{"formula": "OsU2C2", "sg": "I4/mmm", "xc": "DFT-r2SCAN", "largest site-resolved magnetic moment [μ_B]": 0.91, "saturation magnetic polarisation Js [T]": 0.00, "unsigned degree of spin polarisation at EF [%]": 0.00, "magnetic energy difference ΔE = E_other − EFM (lowest-energy other order) [meV per magnetic atom]": -18}
{"formula": "La2NiOsO6", "sg": "P21/c", "case": "(100) surface", "xc": "DFT-r2SCAN", "specific surface energy [J/m2]": 1.35}
{"formula": "AuBiO2", "sg": "P2_1/m", "xc": "G0W0 from r2SCAN (with r2SCAN's spin-orbit coupling added)", "calculated min. direct gap (G0W0, incl. SOC) [eV]": 2.47, "calculated offset of the smallest direct gap above the band gap in G0W0 with SOC [eV]": 0.71}
{"formula": "In4SeS3", "sg": "Pmn21", "xc": "r2SCAN+rVV10", "net magnetic moment μ [Bohr magnetons per atom]": 0.00}